Calculations on hexagonal close-packed osmium (10-10) (11.8 Å thick) with GGA-PBEsol yield a surface energy per unit area of 3.83 J/m^2.